DFT results

Crystal	Space group	Theory	Average volume per atom [Å^3/atom]
elpasolite Cs2NaCeCl6	-	r2SCAN+rVV10	31.9
CsRhAuAs	P4/nmm	r²SCAN	26.5
V6OsSi	Pm-3	r²SCAN	13.1
NaLu2HF6	C2	HSE06	12.7
LiSnS2	R-3m	PBE	19.8
(S4)(AsF6)2	P-1	r2SCAN+D4	16.9
Ti3Co2H2	I4/mmm	r²SCAN	10.6
Cs2Zn3N2S	P-1	r²SCAN	25.4
RbK2ScF6	P21/c	r²SCAN	18.1
Y4AsP2	C2/c	r²SCAN	25.9
FePd3	Pmmn	r²SCAN	14.4
Rb3CoS3	C2/m	r²SCAN	31.1
FeV2S4	C2/m	r²SCAN	16.6
Ni6AlTe2	I4mm	r²SCAN	14.3
Rb4OCl2	I4/mmm	r²SCAN	34.4
BeCr3O6	P21	r2SCAN+U	9.2